DFT results

A sheet of As2Se3 (C2/m) (2 layers) was studied in LDA, where its electron band mass equals 0.14 m₀. Within PBEsol, the point defect Cd$_{Li}$ in lithium chloride (Immm) (under +1.5% of biaxial strain in the (110) plane, 1 in 27) is found to have a lattice parameter along the a axis of 3.609 Å, a cell length b of 3.632 Å, a lattice constant c of 5.137 Å, a mean dopant–neighbour distance over the 6 closest atoms of 2.779 Å and a relative change in volume per atom of 1.544 %. Cd$_{5}$ZnSSe$_{5}$ (Cm) was studied in RPBE, where its E$_{form}$ equals -0.64 eV per atom. the NbVO$_{5}$ (010) surface (Cm) (3.7 Å film) was studied in LDA, where its E$_{vac}$ − E$_{CBM}$ equals 5.06 eV. Within r2SCAN, the point defect V$_{Ti}^{0}$ in KLaTi$_{2}$O$_{6}$ (P4/mmm) (40-atom cell) is found to have a largest on-site spin moment of 0.627 μ_B. Within LDA, a slab cut parallel to the (10$\bar{1}$0) plane of aluminum arsenide (about 14 Å thick) is found to have a valence band maximum below the vacuum level of 5.41 eV. The point defect Ca$_{i}^{0}$ in Sr$_{3}$CaHF$_{7}$ (Amm2) (24-atom cell) was studied in HSE06@PBE, where its calculated largest energy gap near the Fermi level equals 5.152 eV and its calculated HOMO-LUMO energy gap ΔE$_{HL}$ equals 1.135 eV. LaYTa$_{2}$O$_{8}$ (P2) was studied in PBE, where its isotropic shear modulus μ (Hill approximation) equals 58.86 GPa and its Young's modulus E in the Hill approximation equals 152.9 GPa.